DFT results

Formula, Theory, Interface energy E_int [J/m²]
LaPd₅/F-terminated diamond (100) interface, DFT (r2SCAN), -3.27
Sc₂Sb/Si (110) interface, DFT (r2SCAN), 0.24
La₂Sn₅/Ge (111) interface, DFT (r2SCAN), 0.05
Nb₆C₅/c-BN (001) interface, DFT (r2SCAN), 4.85
TaNi₂Ga/O-terminated diamond (100) interface, DFT (r2SCAN), -1.63
NbC on AlGaN2(000-1), DFT (r2SCAN), -0.21
"CaSi/Si (100) interface, with C segregated at the interface", DFT (r2SCAN), 0.70
Mg on CdS(000-1), DFT (r2SCAN), -1.49
Pd₂B/AlGaN₂ (10-10) interface, DFT (r2SCAN), 1.21
ZrRuSi on diamond(001), DFT (r2SCAN), 3.75
ZrCr₂/Ge (111) interface, DFT (r2SCAN), -0.18
TaAl₃/In₂AsP (001) interface, DFT (r2SCAN), 0.68
Er₅Si₃/Ga₂AsP (001) interface, DFT (r2SCAN), -1.18
TaSn₂/Ge (100) interface, DFT (r2SCAN), 0.80
Nb/CdSe (10-10) interface, DFT (r2SCAN), 0.05
YSb on InP(110), DFT (r2SCAN), -0.41